{"formula": "RuFeP4", "sg": "P2/m", "case": "-1% biaxial strain in the (001) plane", "xc": "GGA-PBEsol", "remark": "doubtful: the gap is so narrow that the bands may be inverted", "mean electron mass [electron masses]": 1.16}
{"formula": "ScBN2", "sg": "Pmma", "xc": "rev-vdW-DF2", "mean electron mass [electron masses]": 0.31}